Formula	Space group	Case	Method	Result
D019 Ti3In	P63/mmc, no. 194	-	PBEsol+DMFT	max. long-lived d moment (PM state) 0.242 μ_B; largest instantaneous d-shell moment m_inst 1.693 μ_B; quasiparticle mass enhancement 1.304
Ga2AlAs3	Cc	(010) surface, 3.5 Å film	HLE16	ionization potential 6.70 eV
Al3 Ga1 La4 O12	P-1, no. 2	-	GGA-PBEsol	average electronic part of the relative permittivity 4.831; static refractive index n(0) averaged over directions 2.198
C1 N1 Sc4	C2/m, no. 12	neutral missing scandium atom (V(Sc)) (next to 2 C and 1 N), supercell of 36 atoms	r2SCAN meta-GGA	DOS within ~0.4 eV of EF 0.621 states/eV per atom